{"compound": "bare (0001) surface of α-Al₂O₃", "system": "surface Al atom (bonded to 3 O, and to C of the adsorbate; 0.6 Å above the adsorbate-free surface's top heavy atom) beside reacted AlHMe2 (split into CH3Al (on O), H (on Al) and CH3 (on Al)), coverage 0.73 per nm²", "method": "r2SCAN+rVV10", "remark": "other products may be lower", "shortest bond length Al-O [Å]": 1.73, "longest bond length Al-O [Å]": 1.88, "bond length Al-C (to the adsorbate) [Å]": 1.95}